Gd₀.₂₅Ho₀.₇₅TaO₄ (P2/c), statistically disordered mixed crystal by HSE (remark: 4f levels left out) => calculated electronic band gap 5.69 eV
In₀.₃₅Sc₀.₆₅TaO₄ (P2/c), statistically disordered mixed crystal by HSE => calculated electronic band gap 5.59 eV
SbTeBr (P3m1) by r²SCAN+rVV10 => calculated electronic band gap 0.99 eV
Ta₂V₀.₇₅Fe₀.₂₅O₆ (P4₂/mnm), statistically disordered mixed crystal by HSE => calculated electronic band gap 1.58 eV
AgAlTe₀.₅S₁.₅ (I4̄2d), statistically disordered mixed crystal by HSE => calculated electronic band gap 2.31 eV
CuTe₂Cl (P2₁/c) by r²SCAN+rVV10 => calculated electronic band gap 0.62 eV [expt.: optical gap = 1.2 eV (single crystal, 298 K, spectral reflectance)]
Ba₃MnVO₈ (R3̄m), statistically disordered mixed crystal by HSE => calculated electronic band gap 3.73 eV
Co₀.₇₅Mg₀.₂₅CrO₄ (Cmcm), statistically disordered mixed crystal by HSE => calculated electronic band gap 2.67 eV
AgIn0.9Ga0.1Te2 (I-42d), random alloy by HSE => calculated electronic band gap 1.01 eV
V0.75Sn0.25O2 (Pmma), random alloy by HSE (remark: The cell didn't keep the structure that is given, since the atoms of one kind of site moved 0.18 Å together, so its values are those of a distorted form) => calculated electronic band gap 1.98 eV
Mo₀.₇₄₄W₀.₂₅₆S₂ (R3m), statistically disordered mixed crystal by HSE => calculated electronic band gap 1.46 eV
ordered CdTe₀.₂₅Se₀.₇₅ (Pmm2) by r²SCAN+rVV10 => calculated electronic band gap 0.83 eV